Computed values

O vacancy decorated with 2 H atoms near the amorphous HfO2/amorphous InGa3Zn2O8 interface, distance from interface 1 into the amorphous InGa3Zn2O8: 0.7 Å; HISS (remark: one site in one model; a nearby site is lower; a lower state of another sort isn't counted; a lower structure may be missing; the passivant doesn't stay bonded at the defect; includes a wider rearrangement of the stack; not checked against measurements); DFT reaction energy of passivation against H2 molecules, EF at mid-gap in amorphous InGa3Zn2O8 (negative values exothermic) -4.20 eV
near-interface N_O plus H in an a-SiO2/a-InGaZnO4 stack, distance from interface 1 into the amorphous InGaZnO4: 3.0 Å; r²SCAN (remark: one site in one model; includes a wider rearrangement of the stack; an unsure charge correction; the passivant doesn't stay bonded at the defect; not checked against measurements); DFT reaction energy of passivation against H2 molecules, EF at mid-gap in amorphous InGaZnO4 (negative values exothermic) -1.69 eV